With SevenNet-0 (machine-learned potential), we obtain for Na2SO3 (P2_1/c) (remark: without LO-TO splitting) a highest-frequency Γ mode without LO–TO splitting of 933 cm-1.
With SevenNet-0 (machine-learned potential), we obtain for V3HgN2 (P6_3/mmc) (remark: without LO-TO splitting) a highest-frequency Γ mode without LO–TO splitting of 500 cm-1.
Calculations on LuNi2 (Fd-3m) (on the lattice of ScNi2) with DFT-PBEsol (remark: without LO-TO splitting) yield a highest-frequency Γ mode without LO–TO splitting of 347 cm-1.
With DFT-PBEsol, we obtain for Ag2MnSiSSe3 (Cm) (remark: without LO-TO splitting) a highest-frequency Γ mode without LO–TO splitting of 452 cm-1.
With PET-OMat-S (machine-learned potential), we obtain for ErRu2GeC (Cmcm) (remark: without LO-TO splitting) a highest-frequency Γ mode without LO–TO splitting of 926 cm-1.
Calculations on Cd2ZnSe2Te (P3m1) with DFT-PBEsol (remark: without LO-TO splitting) yield a highest-frequency Γ mode without LO–TO splitting of 216 cm-1.
Calculations on WCu4 (I4/m) with SevenNet-l3i5 (machine-learned potential) (remark: without LO-TO splitting) yield a highest-frequency Γ mode without LO–TO splitting of 245 cm-1.
Calculations on Si2GeO6 (C2) with DFT-PBEsol (remark: without LO-TO splitting) yield a highest-frequency Γ mode without LO–TO splitting of 1098 cm-1.
With r2SCAN+D3(BJ)-ATM, we obtain for C6H4F4Br2P2 (P-1) (remark: without LO-TO splitting) a highest-frequency Γ mode without LO–TO splitting of 3147 cm-1.
Calculations on ZrWCSi (R3m) with MACE-MPA-0 (machine-learned potential) (remark: without LO-TO splitting) yield a highest-frequency Γ mode without LO–TO splitting of 421 cm-1.
Calculations on AgNCO (R3m) (at the lattice parameters of NaNCO) with DFT-PBEsol (remark: without LO-TO splitting) yield a highest-frequency Γ mode without LO–TO splitting of 2193 cm-1.
Calculations on MgY5Mn3Ni3 (Imm2) with MACE-MPA-0 (machine-learned potential) (remark: without LO-TO splitting) yield a highest-frequency Γ mode without LO–TO splitting of 180 cm-1.
Calculations on CaGaSn4 (Immm) with PET-OMat-S (machine-learned potential) (remark: without LO-TO splitting) yield a highest-frequency Γ mode without LO–TO splitting of 151 cm-1.
Calculations on PuCoC2 (Amm2) with DFT-r2SCAN (remark: doubtful; without LO-TO splitting) yield a highest-frequency Γ mode without LO–TO splitting of 1278 cm-1.
Calculations on CaTiCl6 (R-3) with DFT-r2SCAN (remark: without LO-TO splitting) yield a highest-frequency Γ mode without LO–TO splitting of 333 cm-1.
With SevenNet-0 (machine-learned potential), we obtain for AgCuS (Cmcm) (remark: without LO-TO splitting) a highest-frequency Γ mode without LO–TO splitting of 276 cm-1.